First-principles data

compound  system  theory  remark  result
H-terminated Ge(100)-(2×1) (one H per dimer atom)  band of the Hf-N stretch of N bonded to two C and Hf (mixed with the rock of CH3 bonded to N; the lower in wavenumber of 2 such; one mode per cell) at the reacting site after the step Ge-H* + Hf(NEtMe)4 → Ge-Hf(NEtMe)3* + HNEtMe, in-plane cell area of 1.3 nm²  r2SCAN+rVV10  not checked against measurements; this method's intensities are noisy on Si and Ge, and weak ones by twofold or more; the product may have lower forms  per-cell infrared absorption intensity for light polarized normal to the surface 0.0 km/mol
SiO2(101) (α-cristobalite, 4.9 single silanols/nm²)  band of the bend of OH bonded to Si (mixed with the Si-O stretch of OH bonded to Si; motion of the slab's own bonds; 2 modes per cell) at the reacting site after the step O-Hf(C5H5)(NMe2)2* → O-HfH(C5H5)(NMe2)* + MeN=CH2 (earlier: HfCp(NMe2)3 binds at O-H and loses NMe2 as HNMe2), in-plane cell area of 1.6 nm²  rev-vdW-DF2  not checked against measurements; the product may have lower forms  per-cell infrared absorption intensity for light polarized normal to the surface 3.0 km/mol
amorphous Si3N4 with 4.3 NH2/nm² and 4.3 NH/nm²  band of the N-H stretch of weakly hydrogen-bonded NH bonded to two Si (one mode per cell), in-plane cell area of 1.2 nm²  GGA-PBEsol  not checked against measurements; one small patch, and a learned potential made the glass  per-cell infrared absorption intensity for light polarized normal to the surface 9.2 km/mol
fully OH-passivated Si(111) (one group on each first-layer atom)  band of the bend of OH bonded to Si (mixed with the motion of the slab's own bonds; 9 modes per cell), in-plane cell area of 1.2 nm²  GGA-PBEsol  not checked against measurements; an idealized termination  per-cell infrared absorption intensity for light polarized normal to the surface 270 km/mol
NH2/H-terminated AlN(10-10) (one NH2 on each surface Al, one H on each surface N)  band of the Al-N stretch of NH2 bonded to Al (mixed with the motion of the slab's own bonds; one mode per cell) at the reacting site after the step N-H* + SiMe3(NMe2) → N-SiMe3* + HNMe2, in-plane cell area of 0.9 nm²  GGA-PBEsol  not checked against measurements; the product may have lower forms; rough, from few k-points  infrared intensity per cell, sum of the two in-plane polarizations 19 km/mol
hydroxylated α-Al2O3(0001) surface with 15.3 bridging OH groups per nm²  band of the O-H stretch of OH bonded to two Al (the lower in wavenumber of 2 such; one mode per cell) at the reacting site before the step O-H* + SiMe3Cl → O-SiMe3* + HCl, in-plane cell area of 1.4 nm²  GGA-PBEsol  not checked against measurements; rough, from few k-points  infrared intensity per cell, sum of the two in-plane polarizations 27 km/mol
hydroxylated monoclinic HfO2(-111), with 2.3 terminal OH and 2.3 bridging OH per nm²  band of the antisymmetric N-C stretch of CH3 bonded to N (mixed with the rock of CH3 bonded to N; skeletal bend at Si bonded to two C, N and O; one mode per cell) at the reacting site after the step O-H* + SiMe2(NMe2)2 → O-SiMe2(NMe2)* + HNMe2, 1.3 nm² cell  GGA-PBEsol  not checked against measurements; the product may have lower forms; rough, from few k-points  infrared intensity per cell, sum of the two in-plane polarizations 17 km/mol
amorphous InGaZnO4 with a surface OH density of 6.9 nm⁻²  band of the O-H stretch of OH bonded to two Zn (the higher in wavenumber of 2 such; one mode per cell), in-plane cell area of 1.2 nm²  rev-vdW-DF2  not checked against measurements; one small patch, and a learned potential made the glass  per-cell infrared absorption intensity for light polarized normal to the surface 15 km/mol
fluorinated wurtzite ZnO(10-10), with 11.9 F per nm²  band of the symmetric Zn-F stretch of F bonded to two Zn (mixed with the skeletal bend at Zn bonded to two F and two O; 4 modes per cell), 1.3 nm² cell  r2SCAN+rVV10  not checked against measurements  per-cell infrared absorption intensity for light polarized normal to the surface 190 km/mol